Task: estimate the DFT (PBEsol) result for Al5GaN5As (space group P1).
Answer: electron effective mass 0.24 m₀

Task: estimate the HSEsol result for Sr2OSe (space group No. 129).
Answer: computed Eg 3.38 eV

Task: estimate the r2SCAN meta-GGA result for MnAl2Mg2S6 (space group No. 12).
Answer: unit cell dimension a 6.132 Å, b-axis lattice constant 10.81 Å, length of lattice vector c 6.281 Å, density ρ 2.956 g/cm^3, mean distance to the closest neighbouring atom 2.435 Å and conventional unit-cell parameter β 109.2 degrees

Q: What does HSEsol give for CrV3P4 (space group Pm) (-1% biaxial strain in the (001) plane) (remark: doubtful: the average over energy may be far from the value at the Fermi level itself, and can even change the other way)?
A: The density of states within about 0.2 eV of the Fermi energy is 0.357 states/eV per atom.

Q: What does DFT (PBEsol) give for CaHf2Pt3 (space group P4/mmm)?
A: The density of states within about 0.2 eV of the Fermi energy is 0.586 states/eV per atom.

Task: estimate the DFT-LDA result for Co4Rh5Zn (space group P4/mmm).
Answer: computed Eg 0.00 eV

Q: What does PET-OMat-S (machine-learned potential) give for Pt9MnHf2 (space group No. 139) (remark: not the ground state; without LO-TO splitting)?
A: The highest optical phonon frequency at Γ is 266 1/cm.

Task: estimate the HSE06 hybrid DFT result for RhCaO6Br (space group No. 149) (-1.2% biaxial strain in the (0001) plane).
Answer: unit cell dimension a 4.951 Å, length of lattice vector c 5.086 Å, density ρ 4.904 g/cm^3, shortest Ca nearest-neighbour distance 2.359 Å, longest center-to-vertex distance in the Ca coordination polyhedron 2.359 Å and lattice strain perpendicular to the (0001) planes 1.050 %